formula & space group & method & E − E(P21/m) [meV per atom] \\
\hline
orthorhombic CsRbAgBi & Ama2, orthorhombic & MS0 & 5.31 \\